* SnO2 (tin(IV) oxide) (#137), (100)-oriented surface, 10.8 Å thick film: DFT (LDA) ionisation energy 6.99 eV [measured: SnO2 (P42/mnm): ionisation energy 7.9 eV (valence band maximum relative to vacuum)]
* Ga2O3 (gallium sesquioxide), (0001)-cut slab, approx. thickness 9 Å, Sc instead of the outermost Ga: DFT-PBE calculated VBM–CBM gap 2.45 eV